{"formula": "single Ir adatom on Cu(111) with both in-plane lattice constants reduced by 3%", "xc": "transition-state theory on RPBE with r2SCAN+rVV10's prefactor", "remark": "not checked against measurements; only a scale, as the barrier is under 3 kT", "k_hop per path along the easiest direction (T = 250 °C) [s⁻¹]": 2e+11, "k_hop per path along the easiest direction (T = 400 °C) [s⁻¹]": 3.3e+11}
{"formula": "Ce-doped t-HfO2 (P42/nmc, 6.25% Ce on cation sites)", "case": "lattice-matched to the polar phase's (111) plane under -3% biaxial strain, own minimum-energy orientation, cation disorder from a single Hf30Ce2O64 SQS", "xc": "r²SCAN", "remark": "not checked against measurements; the tetragonal cell is distorted, and is tetragonal only on average", "mean high-frequency relative permittivity": 4.73}
{"formula": "monoclinic HfO2", "sg": "P21/c", "case": "interstitial Mo", "xc": "HSE06", "remark": "a lower state may be missing; less sure for a partly filled d or f shell; the host's gap may be too narrow; this method missed its lab check", "(4+/5+) CTL above the VBM [eV]": 1.31, "(4+/5+) CTL below the CBM [eV]": 4.38, "(3+/4+) CTL above the VBM [eV]": 1.91, "(3+/4+) CTL below the CBM [eV]": 3.77, "(2+/3+) CTL above the VBM [eV]": 2.70, "(2+/3+) CTL below the CBM [eV]": 2.99}
{"formula": "three-Ga-backed N dangling-bond trap near the HfO2-on-GaN(0001) interface", "case": "1.1 Å into the GaN from interface 2, the N face, (000-1), of GaN against HfO2, total charge 0, reaction: N• + H2 → N-H + H", "xc": "LC-ωPBE", "remark": "one path at one site in one model; the released atom ends up bonded, not free; may include a change elsewhere in the stack; not checked against measurements", "transition-state energy relative to the isolated neutral dangling bond and gas-phase H2 [eV]": 0.85, "final-state energy on the reaction path, measured from the unreacted neutral dangling bond and isolated H2 [eV]": -0.60, "reaction energy from isolated reactants to isolated products [eV]": -0.16}